Computed values

## strontium pyroniobate (Sr2Nb2O7) [C2/m, no. 12]
DFT (PBEsol) results
shear modulus (Hill average): 23.43 GPa
Young's modulus (Hill average): 64.28 GPa
Poisson's ratio (Hill average): 0.371
longitudinal speed of sound in a polycrystal: 5.309 km/s
transverse speed of sound in a polycrystal: 2.400 km/s
elastic Debye temperature: 310.0 K

## WZr3C4 [Amm2, no. 38]
PET-OMAD-S (machine-learned potential) results
shear modulus (Hill average): 50.92 GPa
Young's modulus (Hill average): 139.0 GPa
Poisson's ratio (Hill average): 0.365
longitudinal speed of sound in a polycrystal: 5.871 km/s
transverse speed of sound in a polycrystal: 2.706 km/s
elastic Debye temperature: 367.3 K

## Cs2KAlCl6 [Fm-3m, no. 225]
DFT (r2SCAN) results
shear modulus (Hill average): 11.27 GPa
Young's modulus (Hill average): 28.89 GPa
elastic constant C11: 46.57 GPa
elastic constant C12: 9.77 GPa
elastic constant C44: 8.03 GPa

## Al4PAsSb2 [R3m, no. 160]
PET-MAD-S 1.6 (machine-learned potential) results
shear modulus (Hill average): 33.87 GPa
Young's modulus (Hill average): 85.67 GPa
elastic constant C11: 108.2 GPa
elastic constant C12: 38.25 GPa
elastic constant C13: 32.00 GPa
elastic constant C33: 125.7 GPa

## ScNbAl4 [F-43m]
PET-OMat-S (machine-learned potential) results
shear modulus (Hill average): 91.96 GPa
Young's modulus (Hill average): 215.9 GPa
elastic constant C11: 234.4 GPa
elastic constant C12: 48.38 GPa
elastic constant C44: 91.25 GPa
Poisson's ratio (Hill average): 0.174

## In3Ga2N5 [Imm2]
PET-MAD-S 1.6 (machine-learned potential) results
shear modulus (Hill average): 72.32 GPa
Young's modulus (Hill average): 187.8 GPa
Poisson's ratio (Hill average): 0.298
Vickers hardness (empirical estimate): 10.92 GPa
longitudinal speed of sound in a polycrystal: 6.137 km/s
transverse speed of sound in a polycrystal: 3.291 km/s

## Ta2RhSi2 [P4/mbm, no. 127]
PET-OMat-S (machine-learned potential) results
remark: doubtful: it relaxed to a cell whose proportions differ from the given one's by over 8%
shear modulus (Hill average): 100.1 GPa
Young's modulus (Hill average): 256.4 GPa
elastic constant C11: 351.3 GPa
elastic constant C12: 134.5 GPa
elastic constant C13: 152.0 GPa
elastic constant C33: 215.9 GPa

## Li2ThBr6 [P-31m]
MACE-MPA-0+D3(BJ) (machine-learned potential) results
shear modulus (Hill average): 7.82 GPa
Young's modulus (Hill average): 19.95 GPa
elastic constant C11: 35.04 GPa
elastic constant C12: 10.11 GPa
elastic constant C13: 5.55 GPa
elastic constant C33: 24.22 GPa

## La2PtZnN [P4/mmm, no. 123]
PET-OMat-S (machine-learned potential) results
shear modulus (Hill average): 39.60 GPa
Young's modulus (Hill average): 103.4 GPa
elastic constant C11: 142.9 GPa
elastic constant C12: 61.92 GPa
elastic constant C13: 62.06 GPa
elastic constant C33: 140.1 GPa

## MoPt2Au [P4/mmm, no. 123]
EAM (force field) results
shear modulus (Hill average): 33.70 GPa
Young's modulus (Hill average): 95.47 GPa
elastic constant C11: 229.3 GPa
elastic constant C12: 146.7 GPa
elastic constant C13: 187.8 GPa
elastic constant C33: 229.6 GPa

## ordered Hf0.5Zr0.5N [Pmma, no. 51]
PET-OMAD-S (machine-learned potential) results
shear modulus (Hill average): 148.3 GPa
Young's modulus (Hill average): 367.9 GPa
Poisson's ratio (Hill average): 0.240
longitudinal speed of sound in a polycrystal: 6.360 km/s
transverse speed of sound in a polycrystal: 3.720 km/s
elastic Debye temperature: 543.6 K

## MgCdHg3S5 [R3m, no. 160]
DFT (PBEsol) results
shear modulus (Hill average): 16.42 GPa
Young's modulus (Hill average): 45.13 GPa
elastic constant C11: 88.84 GPa
elastic constant C12: 49.69 GPa
elastic constant C13: 42.49 GPa

## LaTi2Si2C [P4/mmm, no. 123]
PET-OMAD-S (machine-learned potential) results
shear modulus (Hill average): 80.71 GPa
Young's modulus (Hill average): 198.3 GPa
elastic constant C11: 253.8 GPa
elastic constant C12: 80.66 GPa
elastic constant C13: 56.25 GPa
elastic constant C33: 209.4 GPa

## RbLiSe [P4/nmm, no. 129], fixed KLiSe cell
DFT (PBEsol) results
shear modulus (Hill average): 16.00 GPa
Young's modulus (Hill average): 41.69 GPa
elastic constant C11: 61.49 GPa
elastic constant C12: 18.03 GPa
elastic constant C13: 25.81 GPa

## RbLiTa2O6 [Pmm2, no. 25]
DFT (PBEsol) results
shear modulus (Hill average): 91.82 GPa
Young's modulus (Hill average): 232.4 GPa
Poisson's ratio (Hill average): 0.266
longitudinal speed of sound in a polycrystal: 6.338 km/s
transverse speed of sound in a polycrystal: 3.581 km/s

## Zr2TiFe3 [R-3m]
PET-OMat-S (machine-learned potential) results
shear modulus (Hill average): 45.83 GPa
Young's modulus (Hill average): 122.5 GPa
elastic constant C11: 220.5 GPa
elastic constant C12: 88.36 GPa
elastic constant C13: 86.08 GPa
elastic constant C33: 169.0 GPa

## ordered Ga0.4Al0.6N [R3m, no. 160]
PET-OMat-S+D3(BJ) (machine-learned potential) results
shear modulus (Hill average): 118.7 GPa
Young's modulus (Hill average): 294.7 GPa
elastic constant C11: 381.2 GPa
elastic constant C12: 111.4 GPa
elastic constant C13: 77.24 GPa
elastic constant C33: 416.2 GPa

## ordered Mo0.5W0.5V4 [P-1, no. 2]
PET-OMat-S (machine-learned potential) results
shear modulus (Hill average): 27.44 GPa
Young's modulus (Hill average): 78.43 GPa
highest zone-centre vibration of the computed cell: 249.7 cm⁻¹
energy of mixing from MoV4 and WV4 in the I4/m structure: 0.431 meV/atom
Poisson's ratio (Hill average): 0.429
longitudinal speed of sound in a polycrystal: 5.202 km/s

## LaPdGa2Si [Imm2, no. 44]
PET-OMat-S (machine-learned potential) results
shear modulus (Hill average): 25.71 GPa
Young's modulus (Hill average): 70.49 GPa
Poisson's ratio (Hill average): 0.371
longitudinal speed of sound in a polycrystal: 4.200 km/s
transverse speed of sound in a polycrystal: 1.902 km/s
elastic Debye temperature: 238.1 K

## NaFeI4 [I-4, no. 82]
MACE-MPA-0 (machine-learned potential) results
remark: not the ground state; doubtful: it relaxed to a cell whose proportions differ from the given one's by over 8%
shear modulus (Hill average): 2.83 GPa
Young's modulus (Hill average): 7.22 GPa
elastic constant C11: 7.69 GPa
elastic constant C12: 3.14 GPa
elastic constant C13: 4.46 GPa
elastic constant C33: 9.97 GPa

## CsRb2K2H5 [C2/m]
SevenNet-l3i5 (machine-learned potential) results
shear modulus (Hill average): 10.95 GPa
Young's modulus (Hill average): 27.33 GPa
Poisson's ratio (Hill average): 0.248
longitudinal speed of sound in a polycrystal: 3.714 km/s
transverse speed of sound in a polycrystal: 2.149 km/s
elastic Debye temperature: 236.4 K

## calcium dichloride (CaCl2) [Pbcn, no. 60]
DFT (r2SCAN) results
shear modulus (Hill average): 11.74 GPa
Young's modulus (Hill average): 31.38 GPa
energy relative to the Pnnm structure: -1.04 meV/atom
Poisson's ratio (Hill average): 0.336
longitudinal speed of sound in a polycrystal: 4.641 km/s

## BiPTe2S [P2/m]
PET-MAD-S 1.6+D3(BJ) (machine-learned potential) results
shear modulus (Hill average): 17.91 GPa
Young's modulus (Hill average): 45.45 GPa
Poisson's ratio (Hill average): 0.269

## Hf2ZrPtS8 [C2/m, no. 12]
DFT (PBEsol) results
shear modulus (Hill average): 25.88 GPa
Young's modulus (Hill average): 64.63 GPa
Poisson's ratio (Hill average): 0.249
longitudinal speed of sound in a polycrystal: 3.631 km/s
transverse speed of sound in a polycrystal: 2.100 km/s

## Ta7Mo [Cmmm, no. 65]
EAM (force field) results
shear modulus (Hill average): 71.65 GPa
Young's modulus (Hill average): 192.0 GPa
Poisson's ratio (Hill average): 0.340
longitudinal speed of sound in a polycrystal: 4.292 km/s
transverse speed of sound in a polycrystal: 2.115 km/s
elastic Debye temperature: 271.5 K

## KHgSb [P63/mmc]
DFT (PBEsol) results
shear modulus (Hill average): 14.12 GPa
Young's modulus (Hill average): 35.45 GPa
elastic constant C11: 75.63 GPa
elastic constant C12: 35.45 GPa
elastic constant C13: 7.52 GPa
elastic constant C33: 20.79 GPa

## ordered Mg0.75Hg0.25S [P-43m, no. 215]
DFT (PBEsol) results
shear modulus (Hill average): 17.45 GPa
Young's modulus (Hill average): 47.61 GPa
elastic constant C11: 71.28 GPa
elastic constant C12: 52.27 GPa
elastic constant C44: 26.17 GPa

## InAlO3 [Cmc2_1, no. 36]
SevenNet-l3i5+D3(BJ) (machine-learned potential) results
shear modulus (Hill average): 38.56 GPa
Young's modulus (Hill average): 96.28 GPa
Poisson's ratio (Hill average): 0.248

## SrGe2S3 [P-3m1]
PET-OMat-S (machine-learned potential) results
shear modulus (Hill average): 36.07 GPa
Young's modulus (Hill average): 89.55 GPa
elastic constant C11: 100.2 GPa
elastic constant C12: 29.36 GPa
elastic constant C13: 41.15 GPa
elastic constant C33: 96.07 GPa

## TiCoMo [Imma, no. 74]
PET-OMat-S (machine-learned potential) results
shear modulus (Hill average): 61.14 GPa
Young's modulus (Hill average): 165.4 GPa
Poisson's ratio (Hill average): 0.353
longitudinal speed of sound in a polycrystal: 5.907 km/s
transverse speed of sound in a polycrystal: 2.817 km/s
elastic Debye temperature: 386.2 K

## Mg2SnGeN4 [Pmn2_1, no. 31]
PET-OMat-S+D3(BJ) (machine-learned potential) results
shear modulus (Hill average): 73.12 GPa
Young's modulus (Hill average): 186.4 GPa
Poisson's ratio (Hill average): 0.275
longitudinal speed of sound in a polycrystal: 7.004 km/s
transverse speed of sound in a polycrystal: 3.903 km/s
elastic Debye temperature: 553.2 K

## PtHgF6 [R-3, no. 148]
DFT (PBEsol) results
shear modulus (Hill average): 10.74 GPa
Young's modulus (Hill average): 28.62 GPa
elastic constant C11: 38.80 GPa
elastic constant C12: 15.34 GPa
elastic constant C13: 27.36 GPa